DFT results

| Formula | Symmetry | Method | Remark | Formation energy [eV per atom] | experiment |
|---|---|---|---|---|---|
| orthorhombic vanadium monophosphide | Cmcm | PBEsol | - | -0.8 | VP (P63/mmc): formation enthalpy = -255.2 kJ/mol, or -1.322 eV/atom (298 K) |
| Pt6Si3Ge | C2/m | PBEsol | - | -0.6 | - |
| hexagonal LaCu2Ga3 | P6/mmm | r2SCAN | - | -0.5 | - |
| orthorhombic In3AlAs3Sb | Pmm2 | r²SCAN+D4 | doubtful: it includes the strain energy of another functional's geometry | -0.4 | - |
| tetragonal Pd5SbGe | P4/mmm | optB88-vdW | - | -0.4 | - |
| tetragonal Pd5CdSe | P4/mmm | PET-MAD-S 1.6 (machine-learned potential) | - | -0.3 | - |
| rhombohedral NaGaIn2Cl6 | R-3 | HSE06 | - | -1.2 | - |
| BaMg4GeSi2 | P4/mmm | optB88-vdW | - | -0.3 | - |
| TiAgCu | I4mm | r2SCAN | - | 0.0 | - |
| CaPtGe | Imm2 | optB88-vdW | doubtful: it includes the strain energy of another functional's geometry | -1.0 | - |
| rhombohedral Sn3SbO4F3 | R3 | PBEsol | - | -1.6 | - |
| monoclinic Rb3Cr3TeS5 | Cm | HSE06 | - | -1.1 | - |
| Ta4WRu | P4/mmm | OFR2 | doubtful: it includes the strain energy of another functional's geometry | -0.2 | - |
| IrPdSi2 | Pmn21 | optB88-vdW | - | -0.6 | - |
| tetragonal Sr2SeH2 | I4/mmm | RPA@r²SCAN | - | -1.3 | - |
| trigonal Fe3Al2Sn | P-3m1 | LDA | - | -0.3 | - |
| trigonal rubidium hexachloroplumbate(IV) | P-3m1 | HSE06 | - | -1.4 | Rb2PbCl6 (Fm-3m): formation enthalpy = -1293 kJ/mol (single crystal, 298 K) |
| triclinic Pb4S3O5 | P1 | rev-vdW-DF2 | doubtful: it includes the strain energy of another functional's geometry | -0.5 | - |
| rhombohedral Zn7S5Te2 | R3m | r2SCAN | - | -0.8 | - |
| rhombohedral Cd7S2Te5 | R3m | r²SCAN+rVV10 | - | -0.6 | - |
| hexagonal LiVI3 | P63/mmc | r2SCAN | not the ground state | -0.9 | - |
| tetragonal MoCu4 | I4/m | HSE06 | - | 0.4 | - |
| rhombohedral HgGeF6 | R-3 | PBEsol | - | -2.1 | - |
| tetragonal MnIrCu2 | I4/mmm | HSE06 | - | 0.0 | - |